Calculated properties

With HSE06, we obtain for the complex formed by W on the Hf site and Al on the Hf site in HZO in Pc (polar orthorhombic phase, Hf and Zr in alternate (001) planes, charge 0, spin 1/2, about C1 symmetry, nucleus: Zr with 7 O at 2.06 to 2.27 Å, 3.39 Å from the atom with the most spin) (remark: hardly checked against measurements for such a metal; the isotropic part is numerically unsure by about 3 MHz; the isotropic part lacks core polarization) a ⁹¹Zr hyperfine interaction tensor eigenvalue closest to zero of -6.94 MHz, an A(⁹¹Zr) principal value (middle in magnitude) of -7.81 MHz and a zirconium-91 principal hyperfine coupling (largest in magnitude) of -9.62 MHz. Calculations on the complex formed by a H interstitial defect and Al on the Zr site in monoclinic zirconium oxide in P2<sub>1</sub>/c (charge -1, spin 1/2, about C1 symmetry, nucleus: Zr with 7 O at 2.03 to 2.31 Å, 3.92 Å from the atom with the most spin) with HSE06 (remark: hardly checked against measurements for such a metal; this charge is never the stable one; much of the isotropic part may be the PAW potential's error; the isotropic part is numerically unsure by about 3 MHz; the orbital term is left out, and may be large; the isotropic part lacks core polarization) yield a ⁹¹Zr hyperfine interaction tensor eigenvalue closest to zero of 4.78 MHz, an A(⁹¹Zr) principal value (middle in magnitude) of 5.77 MHz and a zirconium-91 principal hyperfine coupling (largest in magnitude) of 7.94 MHz. Calculations on the complex formed by the O vacancy and Y on the Zr site in zirconium orthosilicate in I4<sub>1</sub>/amd (charge 0, spin 1/2, about Cs symmetry, nucleus: Zr with 7 O at 2.08 to 2.25 Å, 3.14 Å from the atom with the most spin) with HSE06 (remark: this charge is never the stable one; the isotropic part is numerically unsure by about 3 MHz; the isotropic part lacks core polarization) yield a ⁹¹Zr hyperfine interaction tensor eigenvalue closest to zero of -0.86 MHz, an A(⁹¹Zr) principal value (middle in magnitude) of 6.92 MHz and a zirconium-91 principal hyperfine coupling (largest in magnitude) of 7.68 MHz.